Simulation summary

Calculations on the reaction GeH4 → GeH3* + H* (with the H going to the surface's O, opening one of the surface's Si-O bonds) on non-crystalline SiO2 with 4.1 surface OH groups per square nanometer (surface cell area 1.45 nm², p = 10 Pa) with transition-state theory on ωB97M-V//r2SCAN+rVV10 (remark: r2SCAN+rVV10 missed its lab check on sticking probabilities; one patch of a glass that a learned potential made; the product can fall back, so it assumes a further step that takes 1 s; the reference surface relaxed to a lower form; the slab has a lower form; with estimated vibrations) yield a log10 of the net rate per site in s⁻¹ at 150 °C, ignoring competing reactions of -25.9, a log10 of the net rate per site in s⁻¹ at 250 °C, ignoring competing reactions of -20.7, a log10 of the net rate per site in s⁻¹ at 350 °C, ignoring competing reactions of -17.3 and a log10 of the net rate per site in s⁻¹ at 450 °C, ignoring competing reactions of -16.2.